Task: estimate the DFT-r2SCAN result for LaAlF6 (space group Fm-3m).
Answer: atomic volume 17.7 A^3/atom

Task: estimate the r2SCAN+rVV10 result for FrAg2Br3 (space group #63).
Answer: principal EFG component Vzz at the Fr site 13.6 ×10²¹ V/m², Fr-site field-gradient asymmetry parameter 0.60, principal EFG component Vzz at the Ag site -4.87 ×10²¹ V/m² and Ag-site field-gradient asymmetry parameter 0.66